DFT results

[PBEsol on HSE06 geometries] bixbyite In₂O₃, nearest-neighbor Ga_In–Mo_In pair, charge +2, spin 1/2, on the In site with 6 O at a mean 2.19 Å and the In site with 6 O at a mean 2.19 Å, about C1 symmetry, nucleus: In with 6 O at 2.15 to 2.35 Å, 3.36 Å from the atom with the most spin: CQ(¹¹⁵In) = 199 MHz, site spin magnetisation (Voronoi-cell integration) = 0.004 electrons
[r2SCAN on HSE06 geometries] monoclinic HfO₂ (space group No. 14), nearest-neighbor In_Hf–S_O pair, charge 0, spin 1/2, on the O site with 3 Hf at a mean 2.08 Å, about C1 symmetry, nucleus: In with 5 O at 2.07 to 2.38 Å and 1 S at 2.36 Å, part of the defect, 2.36 Å from the atom with the most spin (remark: this charge is never the stable one): CQ(¹¹⁵In) = -250 MHz, site spin magnetisation (Voronoi-cell integration) = 0.010 electrons